| Compound | Case | Method | Remark | Result |
|---|---|---|---|---|
| β-Si3N4(0001) at surface densities of 6.0 F nm⁻² and 6.0 NH nm⁻² | etch step (*N)2SiF2 + FNO(g) → (*N)SiF3 + *N(NO) (FNO breaking the Si-N back bond; once the site has reacted with 1 HF; the site also has a dative bond to *NH2), in-plane cell area of 1.50 nm² | rev-vdW-DF2//r²SCAN+rVV10 | not checked against measurements; other bonds change too | ΔE_rxn (separated reactants → product, best site found) -0.56 eV |
| cyclo[CCCH2CHCHCHCHCH2](ads) → cyclo[CCCH2CHCHCHCHCH](ads) + H(ads) over Al/Cu-terminated θ-CuAl2(101) | - | rev-vdW-DF2 | not checked against measurements | reaction energy for separately adsorbed reactants and products -0.15 eV |